Simulation summary

B3O5Rb [P2_12_12_1] (ion: Cu, by: interstitial, directions: 1) was studied in a search for hops corrected in HSE06 (with a learned potential, which alone relaxed some or all structures) (remark: here with no correction for the supercell's size), where its copper interstitial migration energy along the most favorable pathway (HSE06) equals 0.92 eV.

Co3Ga4O24P6 [P-1] (ion: Cu, by: interstitial, directions: 1) was studied in a search for hops corrected in HSE06 (with a learned potential, which alone relaxed some or all structures), where its copper interstitial migration energy along the most favorable pathway (HSE06) equals 1.848 eV.